DFT results

compound  case  theory  remark  result
OH-covered SiO2 (101) surface (α-cristobalite model) with 4.9 (Si-O)3Si-OH groups per nm²  etch step (*CH2)(*O)2SiF + H2O(g) → (*O)2SiF(OH) + *CH3 (H2O breaking the Si-C back bond; CH2 in place of one of the site's O neighbours), 1.63 nm² surface cell  transition-state theory on rev-vdW-DF2//r²SCAN+rVV10  r2SCAN+rVV10 missed its lab check on barriers  log10 of the rate in s⁻¹ at which a free site reacts over the barrier with the gas at 1 Torr, 25 °C -29.5; log10 of the rate in s⁻¹ at which a free site reacts over the barrier with the gas at 1 Torr, 250 °C -16.0; log10 of the rate in s⁻¹ at which a free site reacts over the barrier with the gas at 1 Torr, 600 °C -8.8; log10(k/s⁻¹) from the adsorbed state at 25 °C -27.0; log10(k/s⁻¹) from the adsorbed state at 250 °C -10.2; log10(k/s⁻¹) from the adsorbed state at 600 °C -1.2
Si(100)-(2×1), with one H on each dimer atom  reaction Si-H* + ZrCl4 → Si-ZrCl3* + HCl (ligand exchange on a hydrogen-ended surface), 1.18 nm² cell  transition-state theory on r²SCAN+rVV10  not checked against measurements; the products lie above the transition state  decadic logarithm of the rate per available site in 1/s, from the gas phase over the barrier, at 1 Torr and 100 °C -14.4; decadic logarithm of the rate per available site in 1/s, from the gas phase over the barrier, at 1 Torr and 200 °C -10.9; decadic logarithm of the rate per available site in 1/s, from the gas phase over the barrier, at 1 Torr and 300 °C -8.6; decadic logarithm of the rate per available site in 1/s, from the gas phase over the barrier, at 1 Torr and 400 °C -7.0; log10(k/s⁻¹) from the adsorbed state at 100 °C -8.5; log10(k/s⁻¹) from the adsorbed state at 200 °C -3.9